Calculated properties

With r2SCAN, we obtain for CoAl [No. 166] (remark: doubtful) a density of states within about 0.4 eV of the Fermi level of 0.385 states/eV per atom. With WC, we obtain for the Zn$_{Tl}$ defect in NaTlIn$_{2}$C$_{2}$ [No. 187] (1-in-4 replacement) a density of states within about 0.4 eV of the Fermi level of 0.275 states/eV per atom. Calculations on the Ba$_{Sr}^{×}$ defect in BaSrPt$_{2}$As$_{2}$ [No. 164] (periodic cell with 24 atoms) with LDA (remark: doubtful) yield a density of states within about 0.4 eV of the Fermi level of 0.518 states/eV per atom. Calculations on BaPb$_{3}$ [No. 166] with LDA yield a density of states within about 0.4 eV of the Fermi level of 0.469 states/eV per atom. Calculations on TiWCo$_{4}$ [No. 187] with vdW-DF-C09 yield a density of states within about 0.4 eV of the Fermi level of 1.513 states/eV per atom, a spin polarisation near the Fermi level of -4.30 % and a largest spin moment on one atom of 0.692 μB. Calculations on Pt$_{4}$Se$_{5}$Te$_{3}$ [No. 156] with revTPSS yield a density of states within about 0.4 eV of the Fermi level of 0.325 states/eV per atom. With revPBE, we obtain for ScS [No. 71] a density of states within about 0.4 eV of the Fermi level of 0.512 states/eV per atom. Calculations on the S$_{Se}$ defect in In$_{2}$Fe$_{2}$CSe [No. 99] (1-in-4 replacement) with PBEsol yield a density of states within about 0.4 eV of the Fermi level of 0.571 states/eV per atom. Calculations on substitutional As on the S site (AsS) (site 4 of 6) in PdTiMoS6 [Cm, no. 8] (1 out of 18) with rev-vdW-DF2 yield a density of states within about 0.4 eV of the Fermi level of 0.275 states/eV per atom. Calculations on the Sb$_{Hg}$ defect in HgBa$_{2}$CuO$_{4}$ [No. 123] (1-in-4 replacement) with r2SCAN (remark: doubtful) yield a density of states within about 0.4 eV of the Fermi level of 0.162 states/eV per atom. Calculations on Au$_{3}$Sb$_{4}$Sn$_{2}$ [No. 164] with PBEsol yield a density of states within about 0.4 eV of the Fermi level of 0.368 states/eV per atom. With r2SCAN, we obtain for Nb$_{2}$CIn MAX phase [No. 194] a density of states within about 0.4 eV of the Fermi level of 0.428 states/eV per atom. Calculations on a sheet of HfTiS2Se2 with WC (remark: doubtful) yield a density of states within about 0.4 eV of the Fermi level of 0.161 states/eV per atom. Calculations on the Lu$_{Ag}^{×}$ defect in Lu$_{2}$IrAgBi$_{2}$ [No. 160] (periodic cell with 24 atoms) with PBEsol (remark: doubtful: the average over energy may be far from the value at the Fermi level itself, and can even change the other way) yield a density of states within about 0.4 eV of the Fermi level of 0.290 states/eV per atom. With r2SCAN, we obtain for the O$_{N}$ defect (site 4 of 4) in WMoN$_{2}$ [No. 156] (25% O doping) a density of states within about 0.4 eV of the Fermi level of 0.435 states/eV per atom. Calculations on the O$_{i}^{×}$ defect in RuCo$_{5}$Al$_{6}$ [No. 123] (periodic cell with 24 atoms) with r2SCAN+rVV10 yield a density of states within about 0.4 eV of the Fermi level of 0.349 states/eV per atom. Calculations on Mo substituting for W in hP12-WB2 [P63/mmc] (1 in 16) with PBEsol yield a density of states within about 0.4 eV of the Fermi level of 0.276 states/eV per atom. With rVV10, we obtain for a vanadium-for-W substitution in NbWSe$_{4}$ [No. 187] (1-in-4 replacement) (remark: doubtful) a density of states within about 0.4 eV of the Fermi level of 0.547 states/eV per atom. With rVV10, we obtain for VNi$_{3}$Te$_{8}$ [No. 12] a density of states within about 0.4 eV of the Fermi level of 0.674 states/eV per atom, a spin polarisation near the Fermi level of 19.29 % and a largest spin moment on one atom of 1.610 μB. With LDA, we obtain for A15 V$_{3}$Si a density of states within about 0.4 eV of the Fermi level of 1.286 states/eV per atom. Calculations on SnPt$_{3}$S$_{2}$Se$_{6}$ [No. 156] with optB88-vdW yield a density of states within about 0.4 eV of the Fermi level of 0.147 states/eV per atom. Calculations on Sn$_{4}$S$_{5}$TeSe$_{2}$ [No. 6] with r2SCAN+rVV10 yield a density of states within about 0.4 eV of the Fermi level of 0.109 states/eV per atom. With PBE, we obtain for W2TiVO8 [Immm] (remark: not the ground state) a density of states within about 0.4 eV of the Fermi level of 0.386 states/eV per atom, a spin polarisation near the Fermi level of 21.84 % and a largest spin moment on one atom of 1.325 μB. With PBEsol, we obtain for the S$_{P}$ defect in LiFeP [No. 129] (1-in-8 replacement) a density of states within about 0.4 eV of the Fermi level of 0.466 states/eV per atom.